Calculations on V4W3Al in Pmmm with DFT (PBEsol) yield a density of 11.49 g/cm³, an energy above competing phases of 13 meV/atom and a states at Fermi level of 0.67 per eV per atom.
With DFT (r2SCAN), we obtain for Ti₄ZnN₂ in Cmcm, no. 63 a density of 5.51 g/cm³, an energy above competing phases of 16 meV/atom, a cohesive energy of 5.54 eV/atom and a states at Fermi level of 0.34 per eV per atom.
With r²SCAN+rVV10, we obtain for PrCdPO in R3̄m, no. 166 a density of 6.30 g/cm³ and an energy above competing phases of -10 meV/atom.
With DFT (r2SCAN), we obtain for AgZnGaTe₃ in C222₁, no. 20 a density of 5.78 g/cm³, an energy above competing phases of 9 meV/atom and a cohesive energy of 2.74 eV/atom.
With DFT (r2SCAN), we obtain for TiNb₅C₄ in C2/m, no. 12 a density of 7.23 g/cm³, an energy above competing phases of 46 meV/atom, a cohesive energy of 7.37 eV/atom and a states at Fermi level of 0.38 per eV per atom.
Calculations on In₂Sn in C2/m, no. 12 with vdW-DF3-opt2 yield a density of 7.16 g/cm³, an energy above competing phases of 8 meV/atom and a states at Fermi level of 0.49 per eV per atom.
Calculations on Nb₂Se in P4/nmm, no. 129 with vdW-DF3-opt2 yield a density of 7.80 g/cm³, an energy above competing phases of 9 meV/atom and a states at Fermi level of 0.65 per eV per atom.
With DFT (r2SCAN), we obtain for Pd₇Se₂ in P2₁/c, no. 14 a density of 10.53 g/cm³, an energy above competing phases of 17 meV/atom, a cohesive energy of 3.92 eV/atom and a states at Fermi level of 0.48 per eV per atom.
With DFT (r2SCAN), we obtain for double perovskite LiLa₂IrO₆ a density of 7.72 g/cm³, an energy above competing phases of -38 meV/atom and a cohesive energy of 5.94 eV/atom.
Calculations on ScIn3S6 in R3 with DFT (r2SCAN) yield a density of 4.38 g/cm³, an energy above competing phases of 38 meV/atom and a cohesive energy of 3.97 eV/atom.
With DFT (r2SCAN), we obtain for Fe5Al6 in I4/mmm a density of 5.18 g/cm³ and a cohesive energy of 4.27 eV/atom.
Calculations on K2CO3 in P63/mmc with rev-vdW-DF2 yield a density of 2.36 g/cm³ and an energy above competing phases of 16 meV/atom. Experiment gives K2CO3 (monoclinic, P21/c) a density of 2.428 g/cm³.
With r²SCAN+rVV10, we obtain for CuHgSeCl in Pbam a density of 6.72 g/cm³, an energy above competing phases of 9 meV/atom and a cohesive energy of 2.68 eV/atom. As measured, CuHgSeCl (orthorhombic) has a density of 6.71 g/cm³.
With DFT (r2SCAN), we obtain for Zr8O3N2 in C2/m a density of 6.93 g/cm³, an energy above competing phases of 56 meV/atom, a cohesive energy of 6.83 eV/atom and a states at Fermi level of 0.30 per eV per atom.
With DFT (r2SCAN), we obtain for FeRh5Ga4 in R-3m a density of 10.47 g/cm³, an energy above competing phases of -1 meV/atom, a cohesive energy of 4.98 eV/atom and a states at Fermi level of 0.36 per eV per atom.
Calculations on Re₃Rh in P6₃/mmc, no. 194 with DFT (r2SCAN) yield a density of 19.09 g/cm³, an energy above competing phases of -52 meV/atom, a cohesive energy of 7.19 eV/atom and a states at Fermi level of 0.85 per eV per atom.